Computed values

| crystal | space group | case | functional | remark | result |
|---|---|---|---|---|---|
| Sn5Cd3O8 | Cm | - | rVV10 | - | shortest center-to-vertex distance in the Cd coordination polyhedron 2.252 Å; first-shell Cd bond distance (max.) 2.721 Å |
| Cd3Ga2SnO8 | Cm | - | LDA | - | shortest center-to-vertex distance in the Cd coordination polyhedron 2.120 Å; first-shell Cd bond distance (max.) 2.728 Å |
| ordered CdS0.25Se0.25Te0.5 | Pm | - | PBE | - | shortest center-to-vertex distance in the Cd coordination polyhedron 2.577 Å; first-shell Cd bond distance (max.) 2.865 Å |
| Cd3In2SnO8 | Cm | - | PBEsol | - | shortest center-to-vertex distance in the Cd coordination polyhedron 2.144 Å; first-shell Cd bond distance (max.) 2.267 Å |
| Mg3Cd4SeTe6 | Cm | - | PBEsol | - | shortest center-to-vertex distance in the Cd coordination polyhedron 2.645 Å; first-shell Cd bond distance (max.) 2.805 Å |
| PbCd3Se4 | Cm | - | LDA | - | shortest center-to-vertex distance in the Cd coordination polyhedron 2.565 Å; first-shell Cd bond distance (max.) 2.793 Å |
| Mg2Cd2ZnHgTe6 | C2 | - | r2SCAN | - | shortest center-to-vertex distance in the Cd coordination polyhedron 2.825 Å; first-shell Cd bond distance (max.) 2.838 Å |
| CdZnO2 | Cm | - | r2SCAN | - | shortest center-to-vertex distance in the Cd coordination polyhedron 2.163 Å; first-shell Cd bond distance (max.) 2.236 Å |
| ordered Mg0.75Cd0.125Zn0.125O | P2/m | - | r2SCAN | - | shortest center-to-vertex distance in the Cd coordination polyhedron 2.268 Å; first-shell Cd bond distance (max.) 2.280 Å |
| thortveitite-type cadmium pyroarsenate | - | - | PBEsol | - | shortest center-to-vertex distance in the Cd coordination polyhedron 2.235 Å; first-shell Cd bond distance (max.) 2.344 Å |
| CdIn2SnSb4 | Cm | - | PBEsol | - | shortest center-to-vertex distance in the Cd coordination polyhedron 2.771 Å; first-shell Cd bond distance (max.) 2.846 Å |
| CdMnSe2 | Cm | - | PBEsol | - | shortest center-to-vertex distance in the Cd coordination polyhedron 2.614 Å; first-shell Cd bond distance (max.) 2.638 Å |
| ordered Cd0.25Hg0.25Zn0.5Te | Cm | - | PBE | - | shortest center-to-vertex distance in the Cd coordination polyhedron 2.844 Å; first-shell Cd bond distance (max.) 2.848 Å |
| Cd2Al3GaS8 | C2 | - | r2SCAN | - | shortest center-to-vertex distance in the Cd coordination polyhedron 2.548 Å; first-shell Cd bond distance (max.) 2.551 Å |
| PbCd2S3 | Cc | - | PBEsol | - | shortest center-to-vertex distance in the Cd coordination polyhedron 2.523 Å; first-shell Cd bond distance (max.) 2.543 Å |
| ordered Mg0.25Cd0.25Zn0.5O | Pm | - | LDA | - | shortest center-to-vertex distance in the Cd coordination polyhedron 2.134 Å; first-shell Cd bond distance (max.) 2.185 Å |
| H2CdGeO4 | Pm | (001) in-plane biaxial strain of -1% | PBEsol | doubtful | shortest center-to-vertex distance in the Cd coordination polyhedron 2.207 Å |